{"formula": "Ruddlesden-Popper-type Ba5Sn4O13", "case": "stress-free, space group I4/mmm", "xc": "GGA-PBEsol", "remark": "not checked against measurements; its symmetry isn't settled", "lowest zone-centre optical mode frequency (44-atom cell, LO–TO splitting neglected) [cm⁻¹]": 21, "frequency of the hardest optical Γ mode in the 44-atom cell with no LO-TO correction [cm⁻¹]": 734}
{"formula": "perovskite-type BaTiO3 with 1 W on the Ti sublattice and 1 vacancy on the Ba sublattice per 8 formula units", "case": "lowest arrangement found, stress-free, space group R3m", "xc": "GGA-PBEsol", "remark": "not checked against measurements", "lowest zone-centre optical mode frequency (39-atom cell, LO–TO splitting neglected) [cm⁻¹]": 67, "frequency of the hardest optical Γ mode in the 39-atom cell with no LO-TO correction [cm⁻¹]": 836}